DFT results

| compound | symmetry | theory | result |
|---|---|---|---|
| Sr2Ga2SiO7 | P21 | r²SCAN with spin–orbit coupling | r2SCAN E_g w/ SOC 4.18 eV |
| Rb4Pa3Si4O17 | C2/m | DFT-r2SCAN | saturation magnetic polarisation J_s 0.024 T; Fermi-level spin polarization 100 % |
| Zr2CuAl3 | R-3m | DFT-r2SCAN | d ln μ/d ln V of the magnetic moment μ 0.91; modulus of hydrostatic compression 124 GPa |
| TiNbMnFe | P4mm | DFT-r2SCAN | Bader volume averaged over Ti sites 9.9 Å³; Bader volume averaged over Nb sites 14.1 Å³; Bader volume averaged over Mn sites 15.1 Å³; Bader volume averaged over Fe sites 15.5 Å³ |